Simulation summary

Si(100)-(2×1), with one H on each dimer atom, band of the wag of H bonded to two B (mixed with the motion of the slab's own bonds; Si-B stretch of BH bonded to B and Si; the lower in wavenumber of 2 such; one mode per cell) at the reacting site after the step Si-H* + B2H6 → Si-B2H5* + H2, 1.2 nm² cell by r2SCAN+rVV10 (remark: the product may have lower forms) → vibrational frequency in the harmonic approximation 487 cm^-1, harmonic band position after H → D exchange 418 cm^-1
β-Si₃N₄(0001) covered with NH₂ (6.0 nm⁻²) and NH (6.0 nm⁻²), band of the wag of CH2 bonded to C and N (mixed with the umbrella of CH3 bonded to C; one mode per cell) at the reacting site after the step N-Hf(NH2)(NEtMe)2* + NH3 → N-Hf(NH2)2(NEtMe)* + HNEtMe (earlier: Hf(NEtMe)4 binds at N-H and loses NEtMe as HNEtMe, then NH3 replaces the grafted group's NEtMe with NH2, releasing HNEtMe), 1.5 nm² cell by rev-vdW-DF2 (remark: such values missed their lab check in r2SCAN+rVV10; the product may have lower forms) → vibrational frequency in the harmonic approximation 1351 cm^-1
zinc-blende AlAs (F-43m), C on As's site next to O on As's site, charge 0, Cs symmetry, local vibrational mode: the highest of 12 found about its light atoms, mainly a stretch of Al-C by HSE06 at r2SCAN's lattice (remark: further local modes may be missing) → vibrational wavenumber in the harmonic approximation using a cell with 64 sites and a single k point 690 cm^-1
hydroxylated (1̄11)-oriented monoclinic ZrO₂ surface with 4.5 × 10¹⁴ bridging OH/cm², band of the Hf-O stretch of O bonded to Hf and three Zr (mixed with the Zr-O stretch of O bonded to Hf and three Zr; Zr-O stretch of O bonded to Hf and Zr; one mode per cell) at the reacting site before the step O-H* + O-HfCl3* → (O)2HfCl2* + HCl (earlier: HfCl4 binds at O-H and loses Cl as HCl), 1.3 nm² cell by rev-vdW-DF2 (remark: such values missed their lab check in r2SCAN+rVV10; less sure, as it couples to atoms that were held) → vibrational frequency in the harmonic approximation 514 cm^-1
hydroxylated MgO(111), with 13.1 bridging OH per nm², band of the antisymmetric C-H stretch of CH3 bonded to N (3 modes per cell) at the reacting site after the step O-H* + Hf(NMe2)4 → O-Hf(NMe2)3* + HNMe2, 0.9 nm² cell by r2SCAN+rVV10 (remark: such values missed their lab check in r2SCAN+rVV10; the product may have lower forms) → intensity-weighted centroid of the harmonic frequencies 3049 cm^-1, anharmonic frequency (Morse estimate) 2914 cm^-1, harmonic band position after H → D exchange 2252 cm^-1
Si0.5Ge0.5(100), with OH on each dimer's Si and H on its Ge, on alternate sides of the row, gain peak (mostly the symmetric C-H stretch of CH3 bonded to N; the higher in wavenumber of 2 such) in the infrared difference spectrum (after less before, reacting groups only, field normal to the surface, 20 cm-1 line width) of the step O-H* + Hf(NMe2)4 → O-Hf(NMe2)3* + HNMe2, 1.2 nm² cell by r2SCAN+rVV10 (remark: one random arrangement of the alloy; the product may have lower forms) → vibrational frequency in the harmonic approximation 2936 cm^-1
α-quartz SiO2(0001) with 9.7 geminal silanols per nm², band of the bend of OH bonded to Si (the higher in wavenumber of 2 such; one mode per cell) at the reacting site after the step O-H* + SiMe3(NMe2) → O-SiMe3* + HNMe2, 1.4 nm² cell by rev-vdW-DF2 (remark: such values missed their lab check in r2SCAN+rVV10; the product may have lower forms) → vibrational frequency in the harmonic approximation 1054 cm^-1
adsorbate-free Mo(110), band of the rock of CH3 bonded to C (mixed with the bend of CH bonded to two C and three Mo; bend of CH bonded to two C, Mo and Pt; one mode per cell) at the reacting site after the step Pt(MeCp)Me3 → Pt(MeCp)Me2* + Me*, 1.1 nm² cell by rev-vdW-DF2 (remark: such values missed their lab check in r2SCAN+rVV10; other bonds also changed, which the equation doesn't show; the product may have lower forms) → vibrational frequency in the harmonic approximation 995 cm^-1
ferroelectric orthorhombic HfO₂, pair made of titanium replacing hafnium and hydrogen at an interstitial site (Ti_Hf–Hᵢ), charge +1, C1 symmetry, local vibrational mode: the 3rd highest of 3, a bend or wag of H across its bond to O by r²SCAN → vibrational frequency in the harmonic approximation 856 cm^-1
clean p(2×2)-reconstructed Ge(100) surface with asymmetric dimers, band of the symmetric C-H stretch of CH2 bonded to C and N (the lower in wavenumber of 2 such; one mode per cell) at the reacting site after the step Hf(NEtMe)4 → Hf(NEtMe)3* + NEtMe*, 1.3 nm² cell by r2SCAN+rVV10 (remark: the product may have lower forms) → vibrational frequency in the harmonic approximation 2928 cm^-1, anharmonic frequency (Morse estimate) 2791 cm^-1, harmonic band position after H → D exchange 2130 cm^-1
2H-WS₂ (P6₃/mmc), pair made of nitrogen replacing sulfur and the sulfur vacancy (N_S–V_S), 2H polytype, at the measured lattice, charge -1, C1 symmetry, local vibrational mode: the highest of 4, mainly a stretch of W-N by GGA-PBEsol → vibrational frequency in the harmonic approximation 607 cm^-1
rhombohedral perovskite LaAlO₃, pair made of strontium replacing lanthanum and hydrogen at an interstitial site (Sr_La–Hᵢ), charge 0, C1 symmetry, local vibrational mode: the 2nd highest of 3, a bend or wag of H across its bond to O by HSE06 at r2SCAN's lattice → vibrational frequency in the harmonic approximation 1138 cm^-1
adsorbate-free Ru(0001), band of the skeletal bend at CH bonded to two C and Ru (the 3rd highest in wavenumber of 3 such; 3 modes per cell) at the reacting site after the step RuCp2 → Ru(C5H5)* + C5H5*, 1.0 nm² cell by r2SCAN+rVV10 (remark: such values missed their lab check in r2SCAN+rVV10; the product may have lower forms) → intensity-weighted centroid of the harmonic frequencies 583 cm^-1, harmonic band position after H → D exchange 509 cm^-1
C-type Sc₂O₃, pair made of aluminum replacing scandium and nitrogen replacing oxygen (Al_Sc–N_O), charge +4, C1 symmetry, local vibrational mode: the 3rd highest of 6 found about its light atoms by PBEsol at r2SCAN's lattice (remark: its lab check passed, but had no case like this) → vibrational frequency in the harmonic approximation 805 cm^-1
bare Ir(111), band of the rock of CH3 bonded to C (mixed with the twist of CH2 bonded to C and Ir; the lower in wavenumber of 2 such; 2 modes per cell) at the reacting site before the step Et* + H* → C2H6 (earlier: C2H6 dissociates at a bond to H), 1.0 nm² cell by GGA-PBEsol (remark: such values missed their lab check in r2SCAN+rVV10) → intensity-weighted centroid of the harmonic frequencies 898 cm^-1
GaAs, pair made of nitrogen replacing arsenic and the arsenic vacancy (N_As–V_As), charge +1, C1 symmetry, local vibrational mode: the 2nd highest of 3 by PBEsol at r2SCAN's lattice (remark: the cell may be too small) → vibrational wavenumber in the harmonic approximation using a cell with 64 sites and a single k point 427 cm^-1
amorphous InGaZnO4 with 6.9 OH per nm², band of the Ga-O stretch of OH bonded to Ga (mixed with the Sn-O stretch of O bonded to Ga, In and Sn; Ga-O stretch of O bonded to Ga, In and Sn; 2 modes per cell) at the reacting site after the step O-SnMe3* + H2O → O-SnMe2(OH)* + CH4 (earlier: SnMe4 binds at O-H and loses Me as CH4), 1.2 nm² cell by GGA-PBEsol (remark: such values missed their lab check in r2SCAN+rVV10; one small patch, and a learned potential made the glass; another conformer than in r2SCAN+rVV10; the product may have lower forms) → intensity-weighted centroid of the harmonic frequencies 635 cm^-1
a-Al₂O₃ with 7.2 surface OH sites per nm², band of the O-H stretch of hydrogen-bonded OH bonded to two Al (the higher in wavenumber of 2 such; one mode per cell) at the reacting site after the step O-H* + HfCl4 → O-HfCl3* + HCl, 1.1 nm² cell by r2SCAN+rVV10 (remark: such values missed their lab check in r2SCAN+rVV10; one small patch, and a learned potential made the glass; other bonds also changed, which the equation doesn't show; the product may have lower forms) → vibrational frequency in the harmonic approximation 3485 cm^-1, harmonic band position after H → D exchange 2536 cm^-1
2H-WSe2 (P63/mmc), Mo on W's site next to P on Se's site, 2H polytype, at the measured lattice, charge -1, Cs symmetry, local vibrational mode: the highest of 4 by RPBE → vibrational frequency in the harmonic approximation 375 cm^-1
GaN, pair made of lithium replacing gallium and manganese replacing gallium (Li_Ga–Mn_Ga), charge 0, Cs symmetry, local vibrational mode: the highest of 7, mostly of atoms other than the defect's Li by r²SCAN → vibrational frequency in the harmonic approximation 794 cm^-1, harmonic vibrational frequency with one ¹⁴N atom 2.21 Å from the defect's Li replaced by ¹⁵N 778 cm^-1
AlN(101̄0) fully covered with Al–NH₂ and N–H groups (one adsorbate per top-layer Al or N), band of the rock of NH2 bonded to Al (mixed with the wag of NH2 bonded to Al and Hf; the higher in wavenumber of 2 such; 2 modes per cell) at the reacting site before the step N-H* + N-Hf(NH2)3* → (N)2Hf(NH2)2* + NH3 (earlier: HfCl4 binds at N-H and loses Cl as HCl, then NH3 replaces the grafted group's Cl with NH2, releasing HCl (three times)), 0.9 nm² cell by rev-vdW-DF2 → intensity-weighted centroid of the harmonic frequencies 788 cm^-1
zinc-blende BN, pair made of oxygen replacing nitrogen and hydrogen at an interstitial site (O_N–Hᵢ), charge 0, C3v symmetry, local vibrational mode: the 2nd highest of 2, a bend or wag of H across its bond to B, 2-fold degenerate by HSE06 at r2SCAN's lattice → vibrational frequency in the harmonic approximation 1928 cm^-1
clean (110) facet of rutile SnO₂, gain peak (mostly the Mo-O stretch of O bonded to Mo) in the infrared difference spectrum (after less before, reacting groups only, field normal to the surface, 20 cm-1 line width) of the step MoO2Cl2 → MoO2Cl* + Cl*, 1.3 nm² cell by r2SCAN+rVV10 (remark: such values missed their lab check in r2SCAN+rVV10; the product may have lower forms) → vibrational frequency in the harmonic approximation 1048 cm^-1
bare Cu(111), band of the symmetric Cu-O stretch of O bonded to three Cu and Ru (2 modes per cell) at the reacting site after the step RuO4 → RuO3* + O*, 0.9 nm² cell by GGA-PBEsol (remark: such values missed their lab check in r2SCAN+rVV10; the product may have lower forms) → intensity-weighted centroid of the harmonic frequencies 358 cm^-1
cubic Y2O3 (Ia-3), N on O's site next to a vacancy of Y, charge +4, C1 symmetry, local vibrational mode: the highest of 6, mainly a stretch of O-N by HSE06 at r2SCAN's lattice (remark: its lab check passed, but had no case like this) → vibrational frequency in the harmonic approximation 1535 cm^-1
hexagonal La₂O₃, pair made of aluminum replacing lanthanum and the lanthanum vacancy (Al_La–V_La), charge -3, C1 but nearly Cs symmetry, local vibrational mode: the 2nd highest of 4 by r²SCAN (remark: its lab check passed, but had no case like this) → vibrational frequency in the harmonic approximation 666 cm^-1